First-principles data

1. VPt2Al (Fm-3m): GGA-PBEsol (remark: without LO-TO splitting) highest optical phonon frequency at Γ 271 cm⁻¹
2. tetragonal Ti₂RuZn (P4/mmm, #123): PET-OMat-S (machine-learned potential) (remark: without LO-TO splitting) highest optical phonon frequency at Γ 297 cm⁻¹